Relaxed structures from a DFT study of these cases:
- C on O's site with added H near the interface of amorphous Al2O3 on amorphous InGa3Zn2O8
- C on O's site near the interface of amorphous Al2O3 on amorphous InGa3Zn2O8

They can include metastable forms and reference structures, such as a clean host or a free molecule. Learned potentials proposed many of the starting structures, and made any amorphous part.

A periodic cell (Al52CGa30HIn10O157Zn20, charge +2, net moment 1 μB), relaxed in r2SCAN:
271
Lattice="11 0 0 0 11 0 0 0 25.3497" pbc="T T T"
Ga 8.481 3.697 0.054
O 7.922 9.39 0.141
In 2.565 3.867 0.239
O 0.377 9.947 0.239
Zn 7.513 0.325 0.757
Zn 3.67 0.788 0.754
Ga 9.634 9.181 0.849
Ga 5.775 5.211 0.956
O 6.448 6.96 0.953
O 8.996 5.288 1.075
Ga 3.252 7.237 1.113
O 5.836 3.234 1.206
O 3.818 5.412 1.201
In 10.937 6.203 1.256
O 1.469 7.749 1.333
O 9.156 2.678 1.464
Zn 0.122 2.918 1.588
O 0.453 1.006 1.686
O 2.991 2.463 1.761
O 3.318 10.237 1.843
Zn 1.452 9.906 1.905
O 8.974 10.568 2.097
O 9.78 7.835 2.239
O 6.364 0.549 2.346
Zn 8.1 6.615 2.309
O 0.634 4.556 2.468
Ga 6.122 2.311 2.737
O 4.004 7.772 2.723
Zn 8.981 3.938 2.846
Ga 10.271 0.473 3.036
O 5.917 5.416 2.972
Zn 4.156 4.633 3.151
O 7.25 7.995 3.411
Ga 2.768 2.122 3.546
Ga 5.622 7.208 3.475
In 7.235 10.026 3.518
O 0.302 9.89 3.569
Ga 3.842 10.063 3.567
O 4.622 2.729 3.886
O 7.446 2.899 3.903
Ga 10.496 8.179 3.9
O 8.931 5.471 3.953
O 2.785 0.477 4.247
O 10.042 1.88 4.214
Ga 1.153 4.871 4.204
O 0.775 6.829 4.15
Zn 2.662 7.295 4.165
O 3.024 5.369 4.55
O 5.377 9.845 4.505
O 1.711 3.059 4.707
O 8.571 10.816 4.912
O 2.897 9.002 4.99
Ga 8.28 1.652 5.066
Zn 1.479 10.381 5.127
O 5.077 7.266 5.277
In 7.829 4.651 5.412
Ga 5.278 2.673 5.643
O 9.845 8.119 5.611
Zn 10.761 2.79 5.812
O 6.531 1.346 5.919
O 5.908 4.362 6.025
O 0.372 4.741 5.96
Ga 4.501 8.886 6.042
Zn 4.479 5.693 6.073
H 7.131 7.119 6.137
Zn 10.919 6.594 6.193
O 8.761 2.957 6.397
In 9.119 9.803 6.701
O 0.463 10.314 6.714
O 3.881 2.502 6.823
In 2.235 3.885 6.837
O 4.425 10.507 7.031
C 7.331 6.797 7.177
O 7.087 9.404 7.209
Ga 6.206 10.979 7.154
O 8.317 6.021 7.303
O 0.809 2.417 7.506
O 1.277 7.12 7.471
Zn 1.43 0.571 7.849
O 3.694 5.189 7.771
O 4.184 8.113 7.85
Ga 0.744 8.789 7.848
O 8.933 0.475 8.052
In 7.944 2.363 8.384
Ga 4.376 1.893 8.489
O 9.992 8.937 8.51
O 6.099 1.223 8.602
Zn 2.863 6.84 8.698
In 6.186 7.917 8.829
Ga 3.818 9.841 8.767
O 6.942 4.215 8.892
O 1.946 9.583 8.927
O 3.091 0.738 8.977
Ga 5.192 4.761 9.013
Ga 0.217 2.774 9.285
Zn 8.566 5.245 9.403
O 9.489 3.357 9.481
O 4.405 3.237 9.741
O 1.589 3.954 9.739
O 5.442 9.707 9.725
O 0.17 0.935 9.81
Ga 9.52 10.98 9.772
O 4.904 6.335 9.93
O 7.797 7.204 10.041
Ga 9.478 7.95 9.987
O 10.181 6.262 10.05
Zn 1.823 0.083 10.444
Zn 6.28 0.262 10.55
O 8.136 1.035 10.555
O 2.2 6.952 10.629
Ga 2.971 3.332 10.886
O 9.735 9.517 11.021
In 0.746 5.457 11.09
O 2.979 9.832 11.302
O 2.392 1.748 11.586
In 9.085 2.564 11.677
Ga 4.352 6.419 11.734
O 10.943 3.547 11.882
Zn 7.733 6.315 11.861
Ga 2.183 8.339 11.921
O 5.287 1.049 12.041
O 3.489 4.702 12.026
O 8.204 4.48 12.14
O 5.993 6.974 12.405
Zn 3.683 0.151 12.542
O 10.269 1.1 12.86
Ga 1.06 1.501 12.884
Ga 9.822 9.124 12.873
O 3.45 7.493 13
O 8.461 7.859 12.976
O 0.599 8.321 12.963
O 0.601 5.645 13.208
Ga 6.159 1.869 13.401
O 1.963 0.014 13.521
Ga 6.699 8.288 13.55
O 8.008 2.127 13.622
O 5.981 3.689 13.646
Al 0.036 4.046 13.608
Al 7.822 4.078 13.842
Zn 4.117 4.172 13.754
O 6.561 10.081 13.781
O 1.27 2.874 14.058
Al 0.713 7.036 14.236
O 9.741 10.028 14.462
Ga 9.448 0.948 14.621
O 9.567 4.023 14.576
O 7.516 5.599 14.79
Al 3.746 7.492 14.84
O 4.235 5.71 15.022
O 5.522 1.375 15.118
O 5.811 7.621 15.108
O 3.409 9.298 15.087
O 2.092 6.764 15.245
Al 2.038 10.453 15.172
O 10.361 7.267 15.299
Al 6.494 10.87 15.33
O 3.308 3.431 15.491
Al 5.905 5.792 15.642
Al 8.81 6.48 15.726
Al 1.479 2.509 15.844
O 8.093 0.378 15.922
O 10.581 1.898 15.899
Al 2.572 5.123 15.887
Al 10.004 8.973 15.947
O 2.328 0.953 16.032
O 8.329 8.207 16.098
O 0.724 9.623 16.064
Al 4.818 2.709 16.166
O 0.881 4.269 16.165
Al 9.924 3.583 16.401
O 5.877 4.121 16.485
O 5.797 9.81 16.532
Al 6.662 8.219 16.736
Al 4.132 9.358 16.721
O 8.197 2.864 16.94
O 9.084 5.181 16.93
O 4.116 7.644 16.986
O 6.775 6.367 17.189
Al 7.419 4.405 17.356
Al 8.095 1.213 17.493
O 2.741 5.312 17.622
O 2.976 10.179 17.641
O 4.397 1.927 17.653
O 1.644 2.506 17.816
Al 1.22 9.586 17.799
Al 2.772 1.001 17.917
Al 1.313 4.323 18.248
Al 2.999 6.976 18.168
O 10.309 9.082 18.158
O 6.661 0.615 18.347
O 10.399 3.44 18.263
O 1.52 7.928 18.277
O 9.479 0.794 18.518
O 6.994 8.542 18.458
O 1.018 0.173 18.62
Al 0.045 1.786 18.596
O 0.256 5.69 18.693
Al 7.388 6.841 18.927
Al 9.594 5.017 19.018
Al 10.88 7.408 19.016
O 7.643 4.72 19.091
O 9.122 6.825 19.136
Al 5.23 1.532 19.187
Al 6.522 10.053 19.37
Al 9.591 10.225 19.383
O 3.516 0.895 19.676
O 4.9 9.306 19.711
O 3.642 6.803 19.78
O 2.101 4.197 20.003
O 6.043 2.878 20.13
O 6.125 6.424 20.1
O 0.62 1.859 20.304
O 8.083 10.031 20.268
Al 1.168 0.109 20.5
Al 6.285 4.675 20.483
O 5.806 0.416 20.622
O 2.296 9.692 20.646
O 0.311 7.461 20.744
Al 5.064 7.793 20.689
Al 3.968 10.459 20.708
O 9.877 4.683 20.788
Al 3.116 5.46 20.767
O 10.603 10.306 20.795
Al 1.548 3 21.199
Al 6.637 1.754 21.448
O 4.554 4.639 21.434
Al 0.274 5.75 21.547
Al 1.907 8.094 21.565
O 6.398 8.464 21.741
O 8.343 2.156 21.901
O 2.018 6.228 21.888
Al 7.763 9.462 21.922
Al 8.889 3.907 22.029
O 7.314 4.781 22
O 3.776 8.095 21.983
O 2.915 2.367 22.19
O 1.203 0.34 22.318
O 0.761 4.007 22.356
Al 4.305 3.352 22.621
Al 10.812 10.131 22.593
O 4.103 10.851 22.559
O 9.3 8.999 22.707
O 5.773 2.397 22.845
O 7.23 10.961 22.913
Al 2.68 0.795 23.055
O 10.358 5.986 23.051
O 0.996 8.784 23.077
Al 8.542 1.192 23.429
Al 6.777 5.692 23.436
Al 9.536 7.426 23.525
Al 4.348 7.848 23.596
Al 5.531 10.701 23.639
O 9.401 3.706 23.763
O 5.256 6.397 23.811
O 10.101 0.453 23.853
Al 0.105 4.301 23.931
O 7.854 7.024 23.911
O 5.499 9.052 24.316
O 4.189 3.467 24.383
O 2.265 0.694 24.736
Al 5.849 2.596 24.744
O 6.808 4.429 24.74
O 7.655 1.875 24.822
O 2.99 7.936 24.752
Al 1.167 8.396 24.827
O 5.281 0.844 24.985
O 0.621 2.756 24.986
O 10.399 7.745 25.043
Al 6.844 8.071 24.99
Al 0.509 0.852 25.134
O 1.088 5.273 25.073

A periodic cell (Al52CGa30HIn10O157Zn20, charge +1), relaxed in r2SCAN:
271
Lattice="11 0 0 0 11 0 0 0 25.3497" pbc="T T T"
Ga 8.415 3.812 0.158
O 7.881 9.345 0.251
O 0.355 9.865 0.295
In 2.565 3.851 0.391
Zn 7.574 0.317 0.681
Zn 3.662 0.612 0.709
O 5.607 7.141 0.697
Ga 5.668 5.219 0.941
Ga 9.634 9.069 0.892
O 8.996 5.389 1.053
Ga 3.521 7.292 1.067
O 5.85 3.171 1.205
In 0.005 6.157 1.181
O 1.577 7.665 1.232
O 3.765 5.337 1.342
O 9.09 2.702 1.491
Zn 0.029 2.857 1.632
O 0.456 0.976 1.741
O 3.056 2.273 1.693
O 3.39 10.032 1.78
Zn 1.532 9.641 1.899
O 9.057 10.514 2.118
O 6.334 0.356 2.19
O 0.818 4.477 2.303
O 9.907 7.759 2.279
Ga 6.068 2.095 2.645
Zn 8.334 6.326 2.634
O 6.057 5.445 2.822
O 4.016 7.717 2.864
Ga 10.372 0.351 3.104
O 7.323 7.899 3.104
Zn 8.838 3.475 3.175
Zn 4.376 4.565 3.286
In 7.358 9.938 3.39
Ga 2.847 1.962 3.472
Ga 5.704 7.193 3.489
Ga 3.945 9.806 3.518
O 0.459 9.82 3.588
O 4.659 2.611 3.859
Ga 10.705 8.101 3.91
O 7.321 2.452 3.957
O 0.959 6.755 3.983
Ga 1.216 4.848 4.056
O 8.98 5.124 4.061
O 2.957 0.316 4.163
O 9.994 1.798 4.217
Zn 2.798 7.179 4.407
O 5.546 9.678 4.386
O 1.729 2.928 4.545
O 3.12 5.212 4.622
O 8.617 10.634 4.936
O 3.126 8.903 5.123
Zn 1.707 10.264 5.147
Ga 8.279 1.444 5.229
O 5.358 7.152 5.324
Ga 5.521 2.537 5.566
O 10.015 8.07 5.581
Zn 10.807 2.78 5.733
O 6.076 4.284 5.707
O 0.47 4.681 5.78
In 8.079 4.785 5.877
Ga 4.92 8.863 6.082
O 6.663 1.242 6.236
Zn 4.698 5.608 6.17
Zn 10.788 6.402 6.444
O 8.877 2.808 6.458
In 2.355 3.858 6.496
O 0.568 10.403 6.641
O 4.051 2.588 6.736
In 8.917 9.458 6.668
O 4.623 10.54 6.987
O 6.897 9.076 7.096
O 9.115 5.897 7.22
H 6.495 5.7 7.322
O 0.948 2.486 7.416
O 1.214 7.191 7.465
O 3.372 5.315 7.577
Ga 6.389 10.852 7.646
Zn 1.555 0.643 7.697
Ga 0.749 8.892 7.741
O 4.312 8.082 7.851
O 8.48 0.186 8.084
Ga 4.376 2.009 8.449
In 7.958 2.367 8.408
C 6.395 5.479 8.389
O 10.026 9.027 8.505
Ga 3.908 9.849 8.601
O 6.084 1.439 8.794
O 7.332 4.48 8.807
Zn 2.654 7.09 8.822
O 2.075 9.493 8.846
O 3.123 0.766 8.863
In 6.218 7.737 8.897
Ga 4.626 5.041 8.968
Zn 9.12 5.213 8.999
Ga 0.322 2.734 9.183
O 9.603 3.279 9.441
O 5.629 9.917 9.464
O 0.17 0.862 9.575
O 4.237 3.374 9.69
Ga 9.493 10.953 9.735
O 1.476 4.01 9.847
Ga 9.515 8.065 10.024
O 4.21 6.483 10.073
Zn 1.843 0.008 10.3
O 9.92 6.306 10.344
O 7.747 7.82 10.27
O 8.202 1.112 10.536
Zn 6.294 0.379 10.61
O 1.63 7.169 10.633
Ga 2.869 3.354 10.928
O 9.902 9.606 11.059
In 0.596 5.471 11.243
O 2.965 9.814 11.294
O 2.295 1.701 11.471
In 9.118 2.644 11.705
Zn 7.852 6.369 11.689
Ga 4.329 6.389 11.895
Ga 2.076 8.373 11.955
O 5.247 1.093 12.07
O 10.924 3.609 12.076
O 8.141 4.505 12.126
O 3.402 4.676 12.115
O 6.023 6.906 12.371
Zn 3.641 0.158 12.507
O 10.23 1.081 12.837
Ga 1.014 1.479 12.831
Ga 9.815 9.168 12.911
O 3.381 7.516 13.022
O 8.493 7.858 13.027
O 0.579 8.41 13.118
O 0.599 5.697 13.346
Ga 6.137 1.905 13.428
O 1.95 0.02 13.505
Ga 6.713 8.246 13.526
O 7.981 2.142 13.612
O 5.944 3.717 13.678
Zn 4.057 4.112 13.802
Al 7.793 4.134 13.824
O 6.529 10.049 13.762
Al 0.13 4.087 13.87
O 1.349 2.787 14.019
Al 0.683 7.105 14.347
O 9.688 10.066 14.506
Ga 9.405 0.973 14.608
O 9.5 4.024 14.595
O 7.481 5.633 14.801
Al 3.719 7.53 14.86
O 4.179 5.723 15.011
O 5.485 1.377 15.124
O 5.752 7.628 15.084
O 3.387 9.329 15.118
Al 2.012 10.475 15.157
O 2.08 6.843 15.333
Al 6.457 10.856 15.304
O 10.329 7.304 15.414
O 3.286 3.439 15.536
Al 5.859 5.805 15.623
Al 8.757 6.525 15.749
Al 1.49 2.521 15.812
O 0.825 4.309 15.845
O 8.034 0.415 15.913
O 10.548 1.924 15.886
Al 2.523 5.154 15.866
O 2.312 0.962 16.047
Al 9.955 9.021 16.005
O 8.261 8.248 16.106
O 0.701 9.665 16.062
Al 4.799 2.713 16.186
Al 9.83 3.583 16.384
O 5.83 4.144 16.486
O 5.759 9.824 16.526
Al 6.598 8.231 16.746
Al 4.098 9.385 16.756
O 9.027 5.202 16.939
O 8.137 2.891 16.97
O 4.1 7.665 17.02
O 6.72 6.388 17.181
Al 7.355 4.442 17.365
Al 8.026 1.23 17.489
O 2.645 5.311 17.61
O 4.377 1.958 17.68
O 2.954 10.218 17.678
O 1.618 2.586 17.768
Al 1.204 9.638 17.786
Al 2.753 1.045 17.922
O 10.259 9.137 18.115
O 10.4 3.49 18.196
Al 2.934 6.985 18.154
O 6.609 0.627 18.347
O 1.479 7.975 18.256
Al 1.282 4.347 18.36
O 9.438 0.837 18.49
Al 0.002 1.824 18.541
O 6.922 8.554 18.474
O 0.976 0.231 18.591
O 0.215 5.743 18.61
Al 9.55 5.072 18.948
Al 7.335 6.856 18.935
Al 10.837 7.45 18.971
O 7.593 4.794 19.087
O 9.082 6.881 19.091
Al 5.215 1.567 19.224
Al 6.47 10.077 19.393
Al 9.55 10.272 19.358
O 3.473 0.955 19.693
O 4.821 9.361 19.671
O 3.558 6.81 19.777
O 6.059 2.916 20.131
O 2.012 4.239 20.061
O 6.06 6.453 20.107
O 8.056 10.083 20.239
O 0.571 1.911 20.257
Al 1.093 0.164 20.483
Al 6.252 4.707 20.515
O 5.802 0.469 20.638
O 2.204 9.745 20.603
O 9.885 4.7 20.671
O 0.274 7.505 20.697
Al 5.008 7.839 20.65
Al 3.879 10.484 20.684
Al 3.052 5.498 20.817
O 10.542 10.339 20.786
Al 1.447 3.024 21.236
O 4.479 4.605 21.389
Al 6.671 1.819 21.47
Al 0.15 5.818 21.533
Al 1.839 8.143 21.532
O 6.352 8.579 21.646
O 8.36 2.313 21.944
O 1.906 6.248 21.921
O 3.695 8.183 21.906
Al 7.725 9.553 21.9
O 7.303 4.859 22.021
Al 8.978 4.167 22.116
O 1.124 0.408 22.291
O 2.809 2.441 22.272
O 0.556 3.987 22.369
O 4.031 10.914 22.495
Al 10.752 10.16 22.597
Al 4.25 3.397 22.659
O 9.222 9.036 22.726
O 5.734 2.45 22.846
O 9.905 5.998 22.796
O 7.23 0.072 22.872
Al 2.607 0.811 23.055
O 0.958 8.825 23.054
Al 8.571 1.341 23.443
Al 6.695 5.755 23.426
O 5.115 6.359 23.439
Al 9.36 7.45 23.545
Al 4.319 7.877 23.496
Al 5.495 10.778 23.525
O 10.065 0.45 23.901
O 9.386 3.682 23.89
Al 0.144 3.953 24.035
O 7.688 7.098 24.052
O 5.47 9.125 24.172
O 4.158 3.503 24.428
O 2.226 0.52 24.72
O 3.011 7.938 24.684
O 7.611 1.913 24.839
Al 5.795 2.579 24.757
O 6.748 4.553 24.802
Al 1.198 8.358 24.788
O 5.217 0.846 24.911
O 0.654 2.581 25.047
O 1.041 5.142 24.976
O 10.395 7.687 24.979
Al 6.671 8.176 25.066
Al 0.509 0.722 25.222

A periodic cell (Al52CGa30HIn10O157Zn20, charge +4, net moment 1 μB), relaxed in r2SCAN:
271
Lattice="11 0 0 0 11 0 0 0 25.3497" pbc="T T T"
Ga 8.412 3.816 0.133
O 7.83 9.358 0.29
O 0.362 9.884 0.253
In 2.529 3.838 0.449
Zn 7.576 0.41 0.722
O 5.637 7.095 0.722
Zn 3.673 0.65 0.763
Ga 9.622 9.11 0.828
Ga 5.66 5.186 1.013
Ga 3.568 7.285 1.027
O 9.007 5.367 1.085
O 5.858 3.204 1.247
In 0.018 6.182 1.249
O 1.607 7.703 1.246
O 3.742 5.346 1.37
O 9.018 2.674 1.483
Zn 10.96 2.842 1.583
O 0.463 0.982 1.699
O 3.112 2.294 1.798
Zn 1.526 9.71 1.862
O 3.38 10.093 1.864
O 9.049 10.557 2.052
O 9.791 7.822 2.23
O 6.412 0.493 2.282
O 0.831 4.397 2.268
Zn 8.295 6.362 2.609
Ga 6.051 2.206 2.745
O 4.069 7.734 2.834
O 5.979 5.406 2.946
Ga 10.354 0.379 3.046
Zn 8.823 3.501 3.138
Zn 4.214 4.636 3.322
O 7.284 7.841 3.325
In 7.383 9.908 3.29
O 0.406 9.841 3.542
Ga 2.905 1.946 3.571
Ga 3.892 9.784 3.601
O 0.752 6.688 3.707
Ga 5.649 7.114 3.661
Ga 10.61 8.131 3.844
Zn 2.557 7.216 3.937
O 4.678 2.741 3.998
Ga 1.095 4.819 4.032
O 9.038 5.143 4.003
O 9.975 1.839 4.132
O 7.252 2.64 4.151
O 2.985 0.315 4.311
O 5.57 9.762 4.333
O 1.725 2.898 4.608
O 2.923 5.304 4.592
O 8.637 10.652 4.861
O 2.927 8.769 5.035
Zn 1.62 10.224 5.106
Ga 8.326 1.455 5.206
O 5.207 7.206 5.501
Ga 5.696 2.685 5.647
O 10.102 8.066 5.568
Zn 10.957 2.66 5.696
O 0.407 4.698 5.769
In 8.534 4.74 5.918
Ga 5.482 8.969 6.008
O 6.762 1.282 6.33
O 6.477 4.315 6.344
In 2.441 3.953 6.416
O 9.083 2.695 6.47
Zn 10.889 6.457 6.507
Zn 3.473 7.08 6.469
In 9.061 9.531 6.606
O 0.518 10.438 6.641
O 4.174 2.716 6.755
O 7.049 9.173 7.012
O 4.728 10.366 7.018
O 1.493 7.306 7.243
O 1.048 2.55 7.44
O 9.264 5.937 7.356
H 6.669 5.903 7.574
Zn 1.496 0.687 7.697
C 6.376 4.847 7.685
O 3.213 5.425 7.669
Ga 0.793 8.918 7.706
Ga 6.482 10.844 7.706
O 8.554 0.129 8.143
O 4.232 7.976 8.26
Ga 4.401 1.929 8.395
In 8.049 2.259 8.36
O 10.07 8.858 8.386
O 7.329 4.235 8.527
Ga 3.87 9.81 8.602
Ga 4.681 4.859 8.668
O 3.148 0.669 8.765
O 6.099 1.367 8.819
O 2.007 9.455 8.935
Zn 2.588 6.976 8.965
Zn 8.978 5.244 9.126
Ga 0.32 2.789 9.168
O 9.595 3.291 9.481
O 0.172 0.879 9.57
O 4.226 3.3 9.6
O 5.628 9.929 9.597
In 5.856 7.856 9.785
Ga 9.501 10.992 9.81
O 1.503 4.005 9.88
O 7.791 7.16 9.878
Ga 9.459 7.953 9.866
O 4.744 6.07 10.067
O 10.239 6.345 10.199
Zn 1.873 0.011 10.29
O 8.19 1.133 10.553
Zn 6.277 0.492 10.668
Ga 2.92 3.293 10.883
O 2.2 6.919 10.853
O 9.691 9.497 10.949
In 0.681 5.404 11.294
O 3.038 9.805 11.289
O 2.299 1.658 11.444
In 9.121 2.656 11.696
Ga 4.072 6.335 11.785
Zn 7.736 6.34 11.771
O 5.862 7.312 12.016
O 5.193 1.181 12.086
O 10.923 3.575 12.108
O 8.13 4.525 12.117
O 3.353 4.6 12.123
Ga 2.158 8.427 12.055
Zn 3.628 0.188 12.532
O 10.216 1.038 12.777
Ga 0.993 1.473 12.802
Ga 9.761 9.126 12.827
O 8.358 7.895 12.892
O 0.538 8.338 12.999
O 3.396 7.491 13.099
Ga 6.13 1.933 13.446
O 0.655 5.653 13.359
Ga 6.599 8.361 13.457
O 1.907 10.973 13.471
O 7.982 2.155 13.597
O 5.95 3.751 13.674
O 6.492 10.152 13.734
Zn 4.055 4.102 13.813
Al 7.804 4.126 13.826
Al 0.14 4.056 13.899
O 1.357 2.747 14.017
Al 0.69 7.086 14.318
O 9.661 10.036 14.41
Ga 9.399 0.96 14.569
O 9.495 4.033 14.591
O 7.476 5.651 14.755
Al 3.717 7.521 14.918
O 4.169 5.712 15.03
O 5.751 7.629 15.008
O 5.496 1.41 15.142
O 3.361 9.337 15.107
Al 1.984 10.473 15.144
O 10.297 7.303 15.324
Al 6.455 10.892 15.314
O 2.054 6.841 15.353
O 3.272 3.433 15.539
Al 5.862 5.796 15.603
Al 8.739 6.518 15.734
O 10.535 1.912 15.85
Al 1.481 2.493 15.809
O 0.805 4.285 15.835
O 8.057 0.395 15.905
Al 2.505 5.139 15.857
Al 9.928 9.022 15.908
O 2.307 0.941 16.041
O 0.654 9.669 16.046
O 8.264 8.254 16.081
Al 4.79 2.728 16.198
Al 9.828 3.574 16.375
O 5.838 4.148 16.484
O 5.753 9.822 16.5
Al 6.605 8.241 16.721
Al 4.085 9.409 16.738
O 9.031 5.207 16.933
O 8.147 2.883 16.963
O 4.091 7.672 16.957
O 6.728 6.404 17.147
Al 7.362 4.429 17.36
Al 8.04 1.221 17.483
O 2.607 5.309 17.601
O 4.361 1.953 17.675
O 2.93 10.198 17.685
O 1.599 2.565 17.761
Al 1.17 9.635 17.779
Al 2.74 1.031 17.925
Al 2.931 6.99 18.103
O 10.399 3.489 18.2
O 1.46 7.956 18.237
O 10.263 9.12 18.155
O 6.61 0.631 18.339
Al 1.274 4.319 18.358
O 9.437 0.83 18.507
O 6.934 8.557 18.452
O 0.969 0.223 18.608
Al 10.997 1.815 18.565
O 0.218 5.717 18.736
Al 7.332 6.856 18.919
Al 10.813 7.443 18.896
Al 9.528 5.035 18.987
O 7.594 4.788 19.08
O 9.087 6.864 19.121
Al 5.204 1.58 19.209
Al 6.478 10.08 19.372
Al 9.545 10.265 19.379
O 3.459 0.969 19.69
O 3.598 6.81 19.704
O 4.836 9.363 19.675
O 2.041 4.191 20.03
O 6.03 2.925 20.136
O 6.067 6.449 20.093
O 0.56 1.907 20.285
O 8.046 10.074 20.257
Al 1.107 0.162 20.498
Al 6.226 4.711 20.519
O 5.769 0.47 20.629
Al 5.016 7.834 20.636
O 2.247 9.767 20.62
O 9.825 4.619 20.721
Al 3.066 5.487 20.697
O 0.257 7.529 20.702
Al 3.934 10.529 20.688
O 10.571 10.286 20.794
Al 1.487 3.006 21.241
O 4.441 4.629 21.4
Al 6.605 1.817 21.482
Al 0.084 5.697 21.551
Al 1.897 8.251 21.575
O 1.807 6.34 21.674
O 6.335 8.541 21.677
O 8.309 2.258 21.943
O 3.698 8.119 21.905
Al 7.702 9.526 21.916
O 7.264 4.839 22.03
Al 8.865 4.039 22.107
O 1.131 0.4 22.313
O 2.829 2.425 22.278
O 0.675 4.065 22.37
O 4.044 10.892 22.521
Al 10.745 10.166 22.619
Al 4.229 3.428 22.697
O 9.218 9.034 22.733
O 9.959 6.04 22.825
O 7.195 0.037 22.892
O 5.705 2.466 22.865
Al 2.625 0.807 23.073
O 0.967 8.824 23.055
Al 8.522 1.274 23.441
Al 6.692 5.744 23.453
O 5.106 6.327 23.466
Al 4.345 7.858 23.493
Al 9.364 7.455 23.569
Al 5.484 10.759 23.587
O 10.048 0.446 23.889
O 9.392 3.708 23.852
Al 0.146 4.024 24.023
O 7.693 7.09 24.067
O 5.455 9.101 24.208
O 4.131 3.5 24.472
O 2.253 0.559 24.745
O 3.013 7.913 24.661
O 7.602 1.933 24.814
Al 5.783 2.595 24.779
O 6.742 4.54 24.82
Al 1.203 8.352 24.799
O 5.233 0.849 24.96
O 0.641 2.614 25.015
O 1.039 5.185 25.002
O 10.402 7.7 24.994
Al 6.67 8.156 25.085
Al 0.519 0.745 25.19
